{"compound": "NbYN2Br2", "system": "sheet", "method": "TPSS", "remark": "doubtful", "E_vac − E_CBM [eV]": 5.82}
{"compound": "TlI", "system": "sheet, +4.5% biaxial strain in its plane", "method": "PBE", "E_vac − E_CBM [eV]": 2.70}
{"compound": "GeSb2Te4", "system": "sheet", "method": "PBEsol", "E_vac − E_CBM [eV]": 4.17}
{"compound": "plumbous oxide", "system": "sheet", "method": "HSE06@PBE", "E_vac − E_CBM [eV]": 2.23}